Calculated properties

| Compound | Space group | Functional | Result |
|---|---|---|---|
| RbScS2 | #166 | DFT-r2SCAN | main component V_zz of the EFG tensor at Rb -9.13 ×10²¹ V/m²; η_Q(Rb) 0.00; Rb quadrupolar coupling magnitude 29.5 MHz; Rb NQR frequency ν_NQR (highest line) 14.7 MHz; main component V_zz of the EFG tensor at Sc 0.68 ×10²¹ V/m²; η_Q(Sc) 0.00 |
| La3NiSn2 | #62 | DFT-r2SCAN | main component V_zz of the EFG tensor at Ni 6.72 ×10²¹ V/m²; η_Q(Ni) 0.48; Ni quadrupolar coupling magnitude 26.3 MHz; Ni NQR frequency ν_NQR (highest line) 13.7 MHz |
| CaAgTi(PO4)3 | #161 | DFT-r2SCAN | main component V_zz of the EFG tensor at Ag 2.80 ×10²¹ V/m²; η_Q(Ag) 0.00; main component V_zz of the EFG tensor at Ca -4.68 ×10²¹ V/m²; η_Q(Ca) 0.00; Ca quadrupolar coupling magnitude 4.61 MHz; Ca NQR frequency ν_NQR (highest line) 0.989 MHz |
| Ni2CoV3(PO4)6 | #1 | r²SCAN+U | main component V_zz of the EFG tensor at Co 10.2 ×10²¹ V/m²; η_Q(Co) 0.22; Co quadrupolar coupling magnitude 104 MHz; Co NQR frequency ν_NQR (highest line) 22.1 MHz |
| Hf4MnN2 | #63 | DFT-r2SCAN | main component V_zz of the EFG tensor at Mn 2.92 ×10²¹ V/m²; η_Q(Mn) 0.63; Mn quadrupolar coupling magnitude 23.3 MHz; Mn NQR frequency ν_NQR (highest line) 6.55 MHz; main component V_zz of the EFG tensor at N 0.67 ×10²¹ V/m²; η_Q(N) 0.82 |
| FeNiSb6 | C2/m | DFT-r2SCAN | main component V_zz of the EFG tensor at Fe -1.43 ×10²¹ V/m²; η_Q(Fe) 0.22; main component V_zz of the EFG tensor at Ni -1.95 ×10²¹ V/m²; η_Q(Ni) 0.36; Ni quadrupolar coupling magnitude 7.65 MHz; Ni NQR frequency ν_NQR (highest line) 3.91 MHz |
| Cu5Ge2Se7 | C2 | DFT-r2SCAN | main component V_zz of the EFG tensor at Ge 5.28 ×10²¹ V/m²; η_Q(Ge) 0.08; Ge quadrupolar coupling magnitude 25.0 MHz; Ge NQR frequency ν_NQR (highest line) 4.17 MHz |
| Ti3Sb | Pm-3n | DFT-r2SCAN | main component V_zz of the EFG tensor at Ti -1.35 ×10²¹ V/m²; η_Q(Ti) 0.00; Ti quadrupolar coupling magnitude 8.06 MHz; Ti NQR frequency ν_NQR (highest line) 1.73 MHz; main component V_zz of the EFG tensor at Sb 0.00 ×10²¹ V/m² |
| CaAg2TiF8 | #10 | DFT-r2SCAN | main component V_zz of the EFG tensor at Ti 3.52 ×10²¹ V/m²; η_Q(Ti) 0.61; Ti quadrupolar coupling magnitude 21.0 MHz; Ti NQR frequency ν_NQR (highest line) 4.33 MHz |
| Rb3La3NpSe8 | #166 | r²SCAN+rVV10 | main component V_zz of the EFG tensor at Rb -3.99 ×10²¹ V/m²; η_Q(Rb) 0.19; Rb quadrupolar coupling magnitude 12.9 MHz; Rb NQR frequency ν_NQR (highest line) 6.47 MHz; main component V_zz of the EFG tensor at La 5.90 ×10²¹ V/m²; η_Q(La) 0.28 |
| CeIrGeH | #187 | DFT-r2SCAN | main component V_zz of the EFG tensor at Ge 10.5 ×10²¹ V/m²; η_Q(Ge) 0.00; Ge quadrupolar coupling magnitude 49.7 MHz; Ge NQR frequency ν_NQR (highest line) 8.29 MHz; main component V_zz of the EFG tensor at H 0.60 ×10²¹ V/m²; η_Q(H) 0.00 |
| Hf6BAs2 | #189 | DFT-r2SCAN | main component V_zz of the EFG tensor at B -1.02 ×10²¹ V/m²; η_Q(B) 0.00; B quadrupolar coupling magnitude 1.00 MHz; B NQR frequency ν_NQR (highest line) 0.502 MHz; main component V_zz of the EFG tensor at As -1.75 ×10²¹ V/m²; η_Q(As) 0.00 |
| Ca2LaS3 | Immm | DFT-r2SCAN | main component V_zz of the EFG tensor at Ca 0.36 ×10²¹ V/m²; η_Q(Ca) 0.18; Ca quadrupolar coupling magnitude 0.353 MHz; Ca NQR frequency ν_NQR (highest line) 0.075 MHz; main component V_zz of the EFG tensor at La 1.69 ×10²¹ V/m²; η_Q(La) 0.43 |
| LaTc4Ge2 | #65 | DFT-r2SCAN | main component V_zz of the EFG tensor at La -6.59 ×10²¹ V/m²; η_Q(La) 0.04; La quadrupolar coupling magnitude 32.8 MHz; La NQR frequency ν_NQR (highest line) 7.04 MHz; main component V_zz of the EFG tensor at Ge 7.34 ×10²¹ V/m²; η_Q(Ge) 0.06 |
| In8Sb | I4/mmm | DFT-r2SCAN | main component V_zz of the EFG tensor at Sb 5.66 ×10²¹ V/m²; η_Q(Sb) 0.00; Sb quadrupolar coupling magnitude 74.3 MHz; Sb NQR frequency ν_NQR (highest line) 22.3 MHz |
| TiSi | #63 | DFT-r2SCAN | main component V_zz of the EFG tensor at Ti -1.07 ×10²¹ V/m²; η_Q(Ti) 0.50; Ti quadrupolar coupling magnitude 6.37 MHz; Ti NQR frequency ν_NQR (highest line) 1.33 MHz; main component V_zz of the EFG tensor at Si -1.04 ×10²¹ V/m²; η_Q(Si) 0.23 |